orthorhombic Ga2SrBa2 (Immm) was studied in DFT-r2SCAN, where its volume equals 36.1 Å³ per atom. Within DFT-r2SCAN, Na2AcIO6 (P21/c) is found to have a volume of 14.0 Å³ per atom.